Simulation summary

- (101) Sc2S surface in P4/nmm, slab thickness = 10.1 Å: r2SCAN work function 3.43 eV
- CrFe2Rh in I4/mmm, (100) surface, 3.6 Å film: HSE06 (remark: doubtful) work function 4.39 eV
- (101) Nb4NiP surface in P4/mcc, slab thickness = 3.8 Å: PBEsol work function 4.09 eV
- (10-10) PtCu4Ga surface in P-3m1, slab thickness = 3.6 Å: PBEsol work function 4.57 eV
- (001) Ba2SnBi2 surface in Immm, slab thickness = 5.1 Å: HSE06 work function 1.86 eV
- Mg2YPd in Cmcm, (001) surface, 4.1 Å film: r2SCAN work function 2.97 eV
- ZrSnTeS3, Bi replacing S (BiS) (site 1 of 3) in a sheet, substituted fraction x = 1/18: HSE06 (remark: doubtful: the step to a band edge, which was taken from another method's bands, may not hold here) work function 5.20 eV
- (10-10) Y3CuAl3Si2 surface in P-62m, slab thickness = 5.9 Å: HSE06 work function 3.07 eV
- (110) NbWGe4 surface in C2/m, slab thickness = 12.4 Å: r2SCAN work function 4.90 eV
- (110) TiTaNbIr surface in F-43m, slab thickness = 6.7 Å: r2SCAN work function 4.47 eV
- TaWS3Te in Cm, sheet, 1 layer: r²SCAN+D3(BJ) (remark: doubtful) work function 5.75 eV
- (100) FeCoSn4 surface in I422, slab thickness = 12.6 Å: HSE06 (remark: doubtful) work function 4.33 eV
- V2CoPd in P4/mmm, (110) surface, 3.7 Å film: HSE12s work function 4.35 eV
- Hf2NbMoC4 in R3m, (11-20) surface, 6.4 Å film: r2SCAN work function 3.64 eV
- Zr3NbN3 in Cmcm, (110) surface, 12.6 Å film: WC work function 3.22 eV
- (11-20) Fe4Ni3 surface in R3m, slab thickness = 6.2 Å: LDA work function 4.10 eV
- Rh2NiAl4 in R-3m, (10-11) surface, 14.1 Å film: r²SCAN+rVV10 work function 4.23 eV
- TiRhPtZn in I-4m2, (100) surface, 8.0 Å film: AM05 work function 4.27 eV
- TaWMo2 in Immm, (010) surface, 6.7 Å film: PBEsol work function 4.80 eV
- Mg3PdAl3Ge2 in P-62m, (10-10) surface, 11.7 Å film: WC work function 3.87 eV
- ScZrZn2 in Cmcm, (010) surface, 14.0 Å film: BEEF-vdW work function 4.09 eV
- (101) MgLa2Cu2 surface in P4/mbm, slab thickness = 3.5 Å: r2SCAN work function 2.93 eV
- CrPt5, slab cut parallel to the (010) plane, thickness of about 12 Å, with substitution of the outermost Pt by Ni: PBEsol work function 4.70 eV
- (001) La5P4As surface in Immm, slab thickness = 10.6 Å: HISS+SOC (remark: doubtful: this k-mesh is coarse for a metal) work function 3.41 eV
- (110) Y8IrZn2 surface in C2/m, slab thickness = 9.6 Å: HSE12s work function 3.07 eV
- (100) BaPd5Ga2 surface in Immm, slab thickness = 9.9 Å: HSE06 work function 3.41 eV
- (111) cubic titanium trialuminide surface, slab thickness = 6.8 Å: r2SCAN work function 4.59 eV
- Ti3GeC in Cmcm, (110) surface, 9.1 Å film: PBEsol work function 3.45 eV
- (001) iron monoaluminide surface in Imma, slab thickness = 12.2 Å: PBEsol work function 4.45 eV
- YPtAg in Cmcm, (010) surface, 14.3 Å film: rev-vdW-DF2 work function 2.91 eV
- UWC2 in Pnma, (001) surface, 16.5 Å film: SCAN+rVV10 work function 4.92 eV
- LaCuIn in P-62m, (10-10) surface, 19.3 Å film: HSE06 work function 2.79 eV